Computed values

| compound | system | method | remark | result |
|---|---|---|---|---|
| α-cristobalite SiO2(101) with 4.9 single silanols per nm² | surface O atom (bonded to H and Si, and to Y of the adsorbate; donating an H bond to O; 0.1 Å below the adsorbate-free surface's top heavy atom) beside the adsorbed product of the step O-H* + YCp3 → O-Y(C5H5)2* + CpH, coverage 0.61 per nm² | r2SCAN+rVV10 | the product may have lower forms | bond distance R(O–H) 0.98 Å; bond distance R(O–Si) 1.67 Å; surface–adsorbate O–Y bond length 2.44 Å; donated H-bond length (H···O) 2.08 Å |
| hydroxylated m-ZrO2(-111) with 2.3 terminal OH, 2.3 bridging OH and 2.3 H2O per nm² | surface O atom (bonded to H and Zr, and to Hf of the adsorbate; 0.1 Å below the adsorbate-free surface's top heavy atom; one of 2 alike) beside the adsorbed product of the step O-H* + Hf(NEtMe)4 → O-Hf(NEtMe)3* + HNEtMe, surface concentration Γ = 0.75 nm⁻² | r2SCAN+rVV10 | the product may have lower forms | bond distance R(O–H) 0.96 Å; bond distance R(O–Zr) 2.15 Å; surface–adsorbate O–Hf bond length 2.14 Å |
| hydroxylated anatase TiO2(001) slab with 4.7 terminally bound OH per nm² of surface | O atom (bonded to H and O; donating an H bond to O) of intact adsorbed H2O2, surface concentration Γ = 0.78 nm⁻² | r2SCAN+rVV10 | the real surface's full reconstruction is left out | bond distance R(O–H) 0.98 Å; d(O–O) 1.44 Å; donated H-bond length (H···O) 1.88 Å; height h above the top non-H atom of the adsorbate-free slab 1.1 Å |
| hydroxyl-terminated beta-Ga2O3 (010) surface carrying 5.8 OH/nm² at terminal sites and 5.8 OH/nm² at bridging sites | O atom (in C4H10GaO3; bonded to H and O; donating an H bond to O) of the adsorbed product of the step O-GaEt2* + O3 → O-GaEt(CH2CH2-OOOH)* (earlier: GaEt3 binds at O-H and loses Et as C2H6), surface concentration Γ = 0.73 nm⁻² | r2SCAN+rVV10 | the product may have lower forms | bond distance R(O–H) 1.00 Å; d(O–O) 1.41 Å; donated H-bond length (H···O) 1.66 Å; height h above the top non-H atom of the adsorbate-free slab 1.4 Å |
| hexagonal La2O3(0001) hydroxylated to 10.0 OH groups/nm² | O atom (in C4H13N2OTi; bonded to H and Ti; accepting an H bond from O) of the adsorbed product of the step O-Ti(NMe2)3* + H2O → O-Ti(NMe2)2(OH)* + HNMe2 (earlier: Ti(NMe2)4 binds at O-H and loses NMe2 as HNMe2), surface concentration Γ = 0.83 nm⁻² | r2SCAN+rVV10 | one of several forms of this termination; the surface is metastable, as it has a lower form; the product may have lower forms | bond distance R(O–H) 0.96 Å; bond distance R(O–Ti) 1.96 Å; H-bond distance as acceptor, measured to the H on the donor O 1.87 Å; height h above the top non-H atom of the adsorbate-free slab 1.5 Å |
| hydroxylated wurtzite ZnO(0001), with 5.6 bridging OH per nm² | surface O atom (bonded to H and 2 Zn; donating an H bond to O; 0.2 Å above the adsorbate-free surface's top heavy atom; one of 2 alike) beside the adsorbed product of the step O-InMe(dmp)* + H2O → O-In(OH)(dmp)* + CH4 (earlier: InMe2(dmp) binds at O-H and loses Me as CH4; dmp = 3-dimethylaminopropyl), coverage 0.92 per nm² | r2SCAN+rVV10 | the slab has an unscreened polarization field; the product may have lower forms | bond distance R(O–H) 0.97 Å; d_min(O–Zn) 2.03 Å; distance from O to its farthest bonded Zn neighbor 2.06 Å; donated H-bond length (H···O) 2.25 Å |